Simulation summary

With PBE, we obtain for B6 Ni2 Pd1 Rh11 (space group No. 8) a magnetic moment of 0.0 Bohr magnetons per atom.
Calculations on HfTaSSe3 (space group P3m1) with PET-OMat-S (machine-learned potential) (remark: doubtful: it includes the strain energy of another functional's geometry) yield a ΔHf of -1.1 eV/atom.
Calculations on 1T-TaSe2 (space group No. 164) (keeping the HfSe2 lattice) with PBE+D3(BJ) yield an electronic density of states near the Fermi level (within about 0.2 eV) of 0.742 states/eV per atom, a Fermi velocity averaged over the Fermi surface of 3.874 10⁵ m/s, a G_VRH of 23.21 GPa, a Young's modulus (Voigt–Reuss–Hill average) of 51.31 GPa, a C11 of 83.38 GPa and a C12 of 8.21 GPa.
Calculations on Lu1 Na1 O2 (space group No. 166) with PET-MAD-S 1.6 (machine-learned potential) yield an atomic volume of 13 Å^3/atom.
Calculations on Mo1 O9 W2 (space group No. 65) (biaxially strained by +3% in the (010) plane) with PBEsol yield a length of lattice vector a of 7.615 Å, a lattice parameter b of 12.65 Å, a c-axis length of 3.910 Å, a mass density of 5.356 g cm⁻³, an average nearest-neighbour interatomic distance of 1.921 Å and a shortest W–X distance (X in the first shell) of 1.899 Å.
With PBEsol, we obtain for Ge1 Ni1 Pt1 Si1 (space group No. 26) ([001] axis strained by +3%, remaining dimensions unchanged) an average nearest-neighbour interatomic distance of 2.355 Å, a shortest Pt–X distance (X in the first shell) of 2.369 Å and a maximum first-shell Pt–neighbour separation r_max of 2.934 Å.
Calculations on ordered Mg0.2Zn0.8O (space group No. 160) (biaxially strained by +0.5% in the (0001) plane) with rigid-ion Morse (force field) yield an atomic volume of 12 Å^3/atom.
With r2SCAN, we obtain for CuAu-type In0.5Ga0.5As a length of lattice vector a of 4.153 Å, a c-axis length of 5.919 Å, a mass density of 5.438 g cm⁻³ and an average nearest-neighbour interatomic distance of 2.518 Å.
Calculations on Mg1 Pb1 Se1 Te1 (space group No. 160) with r2SCAN (remark: doubtful: it includes the strain energy of another functional's geometry) yield a ΔHf of -0.9 eV/atom.
Calculations on ordered Cd0.5Zn0.5In2O4 (space group No. 216) with PBE yield a G_VRH of 49.00 GPa, a Young's modulus (Voigt–Reuss–Hill average) of 130.5 GPa, a C11 of 176.3 GPa, a C12 of 105.5 GPa and a C44 of 60.90 GPa.
With GFN1-xTB (tight binding), we obtain for ordered W0.5Mo0.5Se2 (space group No. 187) (biaxially strained by +0.75% in the (0001) plane) a strain energy per atom of 1.225 meV per atom and a ⟨σ∥⟩ (tension positive) of 1.320 GPa.
With PBEsol, we obtain for an isolated sheet of S2 Ti1 a work function Φ of 5.9 eV.